FeAl₅ (I4/mcm), neutral Al-on-Fe antisite, 24 atoms per supercell
functional: DFT-r2SCAN
avg. 1NN radial relaxation around the defect (+ outward, − inward): 0.141 angstrom
maximum host-atom displacement Δr_max: 0.151 angstrom

CoTeBr (R3m)
functional: rVV10
G_Hill: 17.06 GPa
aggregate Young's modulus Y (VRH): 44.13 GPa
C11: 99.72 GPa
C12: 34.69 GPa
C13: 14.33 GPa
C33: 37.96 GPa

magnesium boronitride (P6₃/mmc), N-site F (4-fold site), site fraction 1/18
functional: DFT-HSE06
calculated width of the largest electronic gap close to E_F: 2.648 eV
calculated HOMO-LUMO gap: 2.648 eV

TaSn₃S₆Se₂ (Pm), 2D sheet, 1-layer slab
functional: r2SCAN-L
density of states N(E) averaged over approximately E_F ± 0.2 eV: 0.152 states/eV per atom

Ru₂Co₃Ni (Pm), neutral B interstitial, 36-atom supercell, elemental reference states
functional: DFT-r2SCAN
defect formation enthalpy ΔH_f: 0.63 eV

InCoF₆ (R3̄), In-site Zn, site fraction 1/4
functional: DFT (LDA)
ΔE_sub: 2.09 eV

ZrSn₃S₇Se (Pm)
functional: HSE06+D3
calculated band gap E_g: 1.16 eV

Co5Ni (P-62m), (10-10) surface, 14.8 Å film
functional: DFT (LDA)
net spin moment: 1.47 μB/atom